Be4La2YScO10 (P1) by HSEsol (remark: doubtful: it includes the strain energy of another functional's geometry) → mixing enthalpy with respect to Cc Be2LaYO5 and Cc Be2LaScO5 9.989 meV atom⁻¹